Calculated properties

* aqueous conversion of [Zn(HO2)3(H2O)2]⁻ (trigonal bipyramidal, singlet, ligand bound by 3 O, protonated at O ×3) to [Zn(HO2)(H2O2)2(OH)2]⁻ (trigonal bipyramidal, singlet, ligand bound by 1 O and 2 OH, protonated at O ×3 and coordinated O ×2), balanced by liquid water; ligand, in any protonation state: peroxide: ωB97M-V/SMD//B3LYP-D4 with 12 explicit outer waters and a learned potential's vibrations (remark: not checked against measurements; unsure by about 10 kJ/mol) standard Gibbs energy change (ΔG°, 25 °C) 12.0 kJ mol⁻¹
* the aqueous conversion of [WO2(C6H4O2)(OH)(H2O)]⁻ (distorted octahedral, singlet, ligand bound by 2 phenolic O) to [WO2(C6H4O2)(OH)]⁻ (trigonal bipyramidal, singlet, ligand bound by 2 phenolic O), balanced by liquid water; ligand, in any protonation state: catecholate: r2SCAN-D4/SMD//B3LYP-D4 with no outer waters (remark: not checked against measurements) standard Gibbs energy change (ΔG°, 25 °C) -1.4 kJ mol⁻¹
* aqueous conversion of [TiO(C3H2O4)(H2O)3] (distorted octahedral, singlet, ligand bound by 2 carboxyl O) to [Ti(C3H3O4)(OH)3(H2O)] (octahedral, singlet, ligand bound by 2 carboxyl O, protonated at carboxyl O), balanced by liquid water; ligand, in any protonation state: malonate: LC-ωPBE-D3(BJ)/SMD//B3LYP-D4 with no outer waters (remark: not checked against measurements) standard Gibbs energy change (ΔG°, 25 °C) 15.2 kJ mol⁻¹
* aqueous conversion of [MoCl3(OH)2(H2O)]⁻ (octahedral, triplet) to [MoOCl3(H2O)2]⁻ (octahedral, singlet), water gained or lost referenced to the liquid: PBE0-D3(BJ)/SMD//B3LYP-D4 with no outer waters (remark: not checked against measurements) standard Gibbs energy change (ΔG°, 25 °C) 28.1 kJ mol⁻¹
* the aqueous conversion of [Hg(OH)2(H2O)] (T-shaped, singlet) to [Hg(OH)2] (linear, singlet), balanced by liquid water: ωB97M-V/SMD//B3LYP-D4 with no outer waters (remark: not checked against measurements) standard Gibbs energy change (ΔG°, 25 °C) -8.5 kJ mol⁻¹
* aqueous conversion of [Zn(HS)(H2O)4]⁺ (distorted trigonal bipyramidal, singlet) to [Zn(HS)(H2O)5]⁺ (octahedral, singlet), balanced by liquid water; ligand, in any protonation state: sulfide: ωB97M-V/SMD//B3LYP-D4 with no outer waters (remark: not checked against measurements) standard Gibbs energy change (ΔG°, 25 °C) 10.0 kJ mol⁻¹
* the aqueous conversion of [Co(OH)3(H2O)3] (octahedral, singlet) to [Co(OH)3(H2O)] (tetrahedral, quintet), balanced by liquid water: r2SCAN-D4/SMD//B3LYP-D4 with no outer waters (remark: not checked against measurements) standard Gibbs energy change (ΔG°, 25 °C) -11.0 kJ mol⁻¹
* the aqueous conversion of [Fe(H2O)6]²⁺ (octahedral, quintet) to [Fe(H2O)5]²⁺ (trigonal bipyramidal, quintet), balanced by liquid water: r2SCAN-D4/SMD//B3LYP-D4 with no outer waters (remark: not checked against measurements) standard Gibbs energy change (ΔG°, 25 °C) 21.0 kJ mol⁻¹
* aqueous conversion of [Zn(C3H4N2)2(H2O)4]²⁺ (octahedral, singlet, ligand bound by 2 ring N, protonated at ring N ×2) to [Zn(C3H4N2)2(H2O)2]²⁺ (tetrahedral, singlet, ligand bound by 2 ring N, protonated at ring N ×2), balanced by liquid water; ligand, in any protonation state: pyrazole: r2SCAN-D4/SMD//B3LYP-D4 with no outer waters (remark: not checked against measurements) standard Gibbs energy change (ΔG°, 25 °C) 12.7 kJ mol⁻¹
* the aqueous conversion of [Ce(C10H12N2O8)(H2O)2]⁻ (distorted dodecahedral, doublet, ligand bound by 2 amine N and 4 carboxyl O) to [Ce(C10H12N2O8)]⁻ (octahedral, doublet, ligand bound by 2 amine N and 4 carboxyl O), balanced by liquid water; ligand, in any protonation state: ethylenediaminetetraacetate: PBE0-D3(BJ)/SMD//B3LYP-D4 with no outer waters (remark: not checked against measurements) standard Gibbs energy change (ΔG°, 25 °C) 5.9 kJ mol⁻¹
* the aqueous conversion of [Ce(NH2O)(H2O)6]²⁺ (distorted dodecahedral, doublet, ligand bound by 1 O on N and 1 amine N) to [Ce(NH2O)(H2O)7]²⁺ (capped square antiprismatic, doublet, ligand bound by 1 O on N and 1 amine N), balanced by liquid water; ligand, in any protonation state: hydroxylamine: r2SCAN-D4/SMD//B3LYP-D4 with no outer waters (remark: not checked against measurements; Ce's f orbital was held fixed, which can move it by several kJ/mol) standard Gibbs energy change (ΔG°, 25 °C) 1.9 kJ mol⁻¹
* aqueous conversion of [Co(C2O4)(OH)(H2O)3]⁻ (octahedral, quartet, ligand bound by 2 carboxyl O) to [Co(C2O4)(OH)(H2O)2]⁻ (trigonal bipyramidal, quartet, ligand bound by 2 carboxyl O), balanced by liquid water; ligand, in any protonation state: oxalate: r2SCAN-D4/SMD//B3LYP-D4 with no outer waters (remark: not checked against measurements) standard Gibbs energy change (ΔG°, 25 °C) 6.9 kJ mol⁻¹
* aqueous conversion of [FeCl3(OH)]⁻ (tetrahedral, sextet) to [FeCl3(OH)(H2O)]⁻ (trigonal bipyramidal, sextet), water gained or lost referenced to the liquid: PBE0-D3(BJ)/SMD//B3LYP-D4 with no outer waters (remark: not checked against measurements) standard Gibbs energy change (ΔG°, 25 °C) 22.8 kJ mol⁻¹
* aqueous conversion of [Bi(NH3)4(H2O)4]³⁺ (distorted dodecahedral, singlet) to [Bi(NH3)4(H2O)]³⁺ (square pyramidal, singlet), water gained or lost referenced to the liquid: LC-ωPBE-D3(BJ)/SMD//B3LYP-D4 with no outer waters (remark: not checked against measurements) standard Gibbs energy change (ΔG°, 25 °C) -13.1 kJ mol⁻¹
* aqueous conversion of [Ti(SO4)2(H2O)4] (pentagonal bipyramidal, singlet, ligand bound by 3 sulfuryl O) to [Ti(HSO4)2(OH)2(H2O)2] (octahedral, singlet, ligand bound by 2 sulfuryl O, protonated at sulfuryl O ×2), balanced by liquid water; ligand, in any protonation state: sulfate: PBE0-D3(BJ)/SMD//B3LYP-D4 with no outer waters (remark: not checked against measurements) standard Gibbs energy change (ΔG°, 25 °C) -3.1 kJ mol⁻¹
* aqueous conversion of [Ta(C4H5NO4)(OH)3] (distorted octahedral, singlet, ligand bound by 1 amine N and 2 carboxyl O) to [Ta(C4H6NO4)(OH)4(H2O)] (octahedral, singlet, ligand bound by 1 carboxyl O, protonated at amine N), balanced by liquid water; ligand, in any protonation state: L-aspartate: LC-ωPBE-D3(BJ)/SMD//B3LYP-D4 with no outer waters (remark: not checked against measurements) standard Gibbs energy change (ΔG°, 25 °C) 31.9 kJ mol⁻¹
* aqueous conversion of [WO2(OH)(H2O)3]⁺ (octahedral, singlet) to [WO(OH)3(H2O)2]⁺ (octahedral, singlet), water gained or lost referenced to the liquid: ωB97M-V/SMD//B3LYP-D4 with 12 explicit outer waters and a learned potential's vibrations (remark: not checked against measurements; unsure by about 10 kJ/mol) standard Gibbs energy change (ΔG°, 25 °C) 3.0 kJ mol⁻¹
* aqueous conversion of [La(HO2)2(H2O)5]⁺ (distorted tricapped trigonal prismatic, singlet, ligand bound by 2 O and 2 OH, protonated at coordinated O ×2) to [La(HO2)2(H2O)6]⁺ (capped square antiprismatic, singlet, ligand bound by 2 O and 1 OH, protonated at O and coordinated O), balanced by liquid water; ligand, in any protonation state: peroxide: r2SCAN-D4/SMD//B3LYP-D4 with no outer waters (remark: not checked against measurements) standard Gibbs energy change (ΔG°, 25 °C) 15.7 kJ mol⁻¹
* aqueous conversion of [Ru(C4H4O5)(H2O)4]⁺ (octahedral, doublet, ligand bound by 1 alcohol O and 1 carboxyl O, protonated at carboxyl O) to [Ru(C4H5O5)(OH)(H2O)4]⁺ (octahedral, doublet, ligand bound by 1 carboxyl O, protonated at alcohol O and carboxyl O), balanced by liquid water; ligand, in any protonation state: L-malate: ωB97M-V/SMD//B3LYP-D4 with no outer waters (remark: not checked against measurements) standard Gibbs energy change (ΔG°, 25 °C) 22.8 kJ mol⁻¹
* the aqueous conversion of [Al(C7H4O3)(H2O)4]⁺ (octahedral, singlet, ligand bound by 1 carboxyl O and 1 phenolic O) to [Al(C7H5O3)(OH)(H2O)3]⁺ (octahedral, singlet, ligand bound by 1 carboxyl O and 1 phenolic O, protonated at carboxyl O), balanced by liquid water; ligand, in any protonation state: salicylate: PBE0-D3(BJ)/SMD//B3LYP-D4 with no outer waters (remark: not checked against measurements) standard Gibbs energy change (ΔG°, 25 °C) 18.0 kJ mol⁻¹
* aqueous conversion of [Hg(C3H4N2)(H2O)5]²⁺ (distorted octahedral, singlet, ligand bound by 1 ring N, protonated at ring N) to [Hg(C3H4N2)(H2O)2]²⁺ (T-shaped, singlet, ligand bound by 1 ring N, protonated at ring N), balanced by liquid water; ligand, in any protonation state: imidazole: LC-ωPBE-D3(BJ)/SMD//B3LYP-D4 with no outer waters (remark: not checked against measurements) standard Gibbs energy change (ΔG°, 25 °C) -9.3 kJ mol⁻¹
* aqueous conversion of [Cu(CHN4)(H2O)4]⁺ (square pyramidal, doublet, ligand bound by 1 ring N) to [Cu(CHN4)(H2O)5]⁺ (octahedral, doublet, ligand bound by 1 ring N), balanced by liquid water; ligand, in any protonation state: tetrazolate: PBE0-D3(BJ)/SMD//B3LYP-D4 with no outer waters (remark: not checked against measurements) standard Gibbs energy change (ΔG°, 25 °C) 5.9 kJ mol⁻¹
* aqueous conversion of [Ti(C6H4O2)2(H2O)2] (distorted octahedral, singlet, ligand bound by 4 phenolic O) to [Ti(C6H4O2)(C6H5O2)(OH)(H2O)] (octahedral, singlet, ligand bound by 3 phenolic O and 1 phenolic OH, protonated at coordinated phenolic O), balanced by liquid water; ligand, in any protonation state: catecholate: PBE0-D3(BJ)/SMD//B3LYP-D4 with no outer waters (remark: not checked against measurements) standard Gibbs energy change (ΔG°, 25 °C) -0.2 kJ mol⁻¹
* the aqueous conversion of [Ge(C3H2O4)2(H2O)2] (octahedral, singlet, ligand bound by 4 carboxyl O) to [Ge(C3H2O4)(C3H3O4)(OH)(H2O)2] (octahedral, singlet, ligand bound by 3 carboxyl O, protonated at carboxyl O), balanced by liquid water; ligand, in any protonation state: malonate: ωB97M-V/SMD//B3LYP-D4 with no outer waters (remark: not checked against measurements) standard Gibbs energy change (ΔG°, 25 °C) 6.9 kJ mol⁻¹